First-principles data

Calculations on La on Hf's site next to Si on Hf's site in monoclinic HfO2 in P21/c (charge 0, spin 1/2, about C1 symmetry, nucleus: Hf with 7 O at 2.01 to 2.27 Å, 2.14 Å from the atom with the most spin) with PBEsol on HSE06 geometries (remark: a lower, rearranged state exists) yield a spin density integrated over the atom's Voronoi cell of -0.010 electrons. Calculations on Ag_Si in 4H-silicon carbide (4H polytype, charge 0, spin 3/2, on the hexagonal site of Si, about C3v symmetry, nucleus: Ag with 4 C at 2.14 to 2.15 Å, part of the defect and with the most spin) with DD-PBE0 on HSE06 geometries yield a spin density integrated over the atom's Voronoi cell of 0.472 electrons.